Calculations on a Ga atom (bonded to 5 O; 3.23 Å from the defect) at interstitial H (charge -1; as H on metal; nearest metals Ga at 1.6 Å, Ga at 1.7 Å, Ga at 2.8 Å, Ga at 3.0 Å and Ga at 3.1 Å) in amorphous Ga-Zn oxide (Ga:Zn = 5:1) with HSE06 on r²SCAN geometries (remark: such values missed their lab check; a learned potential made the glass; usually not the lowest form at this charge) yield a ⁷¹Ga QCC (C_Q) of 15.4 MHz.